{"formula": "Al2B3P4As", "sg": "R3m", "case": "Sb substituting for P (next to 3 B), 1 in 16", "xc": "DD-RSH-CAM", "calculated widest gap near the Fermi level [eV]": 1.235, "calculated gap between filled and empty levels [eV]": 1.235}
{"formula": "K2NaInI4", "sg": "P2/m", "xc": "r2SCAN0+SOC", "calculated widest gap near the Fermi level [eV]": 4.273, "calculated gap between filled and empty levels [eV]": 4.273}
{"formula": "cubic TaRhCuGa", "sg": "F-43m, #216", "xc": "HSE06", "calculated widest gap near the Fermi level [eV]": 0.409, "calculated gap between filled and empty levels [eV]": 0.409}
{"formula": "hexagonal ordered InSe0.5S0.5", "sg": "P-6m2, #187", "case": "substitutional P impurity at the Se site, x_P = 25%", "xc": "HSE06", "calculated widest gap near the Fermi level [eV]": 0.486, "calculated gap between filled and empty levels [eV]": 0.000}
{"formula": "orthorhombic MgO", "sg": "Ibam, #72", "case": "substitutional P impurity at the O site (site 2 of 3), 1-in-24 replacement", "xc": "revTPSS", "calculated widest gap near the Fermi level [eV]": 1.285, "calculated gap between filled and empty levels [eV]": 0.702, "measured": "undoped MgO (rock-salt, Fm-3m): band gap = 8.0 eV (approximate value)"}
{"formula": "orthorhombic Mg2LaNbN4", "sg": "Pmn2_1, #31", "xc": "DD-RSH-CAM", "calculated widest gap near the Fermi level [eV]": 3.988, "calculated gap between filled and empty levels [eV]": 3.988}
{"formula": "tetragonal ordered GaP0.2Sb0.8", "sg": "I-4, #82", "xc": "rMGGAC", "calculated widest gap near the Fermi level [eV]": 1.483, "calculated gap between filled and empty levels [eV]": 1.483}
{"formula": "GaBiTe2", "sg": "R-3m", "case": "S substituting for Te, 1 in 14", "xc": "HSE12+SOC", "calculated widest gap near the Fermi level [eV]": 0.456, "calculated gap between filled and empty levels [eV]": 0.456}
{"formula": "triclinic VP2O7", "sg": "P1, #1", "case": "substitutional S impurity at the O site (site 2 of 4), 1-in-28 replacement", "xc": "DSH", "calculated widest gap near the Fermi level [eV]": 6.389, "calculated gap between filled and empty levels [eV]": 6.389, "net spin moment of the cell [μB]": 4, "largest spin moment on one atom [μB]": 0.859}
{"formula": "Ba3In2O5Se", "sg": "P4/mmm", "case": "neutral Ba interstitial, 33-atom cell", "xc": "GW (G₀W₀@r2SCAN)", "calculated widest gap near the Fermi level [eV]": 1.565, "calculated gap between filled and empty levels [eV]": 0.924}
{"formula": "Cs2AgCuO4", "sg": "Amm2", "case": "neutral Cu vacancy, 32-atom cell", "xc": "r2SCAN+rVV10", "remark": "doubtful", "calculated widest gap near the Fermi level [eV]": 0.479}
{"formula": "6H-SiC", "sg": "P63mc", "case": "Re substituting for Si (site 2 of 3), 1 in 24", "xc": "HSE06", "calculated widest gap near the Fermi level [eV]": 1.433, "calculated gap between filled and empty levels [eV]": 0.000, "measured": "undoped SiC (6H, P63mc): band gap = 3.0 eV (298 K)"}